DFT results

## PbV2O7 (Pa-3, No. 205)
r²SCAN results
cell volume per atom: 18.0 Å3/atom

## KAgZnSiO4 (Pc)
HSE06 results
cell volume per atom: 14.1 Å3/atom

## SmLuO2I2 (P4mm, No. 99)
r²SCAN results
cell volume per atom: 24.7 Å3/atom

## YBiO4 (I41/amd, No. 141)
r²SCAN results
cell volume per atom: 12.6 Å3/atom

## Y27Ge53 (C2, No. 5)
LDA results
cell volume per atom: 20.6 Å3/atom

## Na2ZnNiO4 (P2/c, No. 13)
r2SCANh results
cell volume per atom: 9.9 Å3/atom

## CdInBr3 (Pnma)
r2SCAN+rVV10 results
cell volume per atom: 30.0 Å3/atom

## Nb24As17S10 (Cm, No. 8)
r²SCAN results
cell volume per atom: 17.8 Å3/atom

## ZnBeSi2N4 (Pc, No. 7)
HSE06 results
cell volume per atom: 9.3 Å3/atom

## HfZr2N2S (P63/mmc, No. 194)
r²SCAN results
cell volume per atom: 13.7 Å3/atom

## AgCu2PSe4 (I-42m, No. 121)
r²SCAN results
cell volume per atom: 21.8 Å3/atom

## Ni3As4O8 (P-421c, No. 114)
r2SCAN+U results
cell volume per atom: 12.4 Å3/atom

## Ba3LaY8O16 (Pmn21)
r²SCAN results
cell volume per atom: 15.3 Å3/atom

## Pt2GaP (Pmn21, No. 31)
r²SCAN results
cell volume per atom: 15.7 Å3/atom

## SnV2Br6 (P312)
r2SCAN+rVV10 results
cell volume per atom: 28.7 Å3/atom

## ScNbN2 (P63/mmc, No. 194)
r²SCAN results
cell volume per atom: 10.8 Å3/atom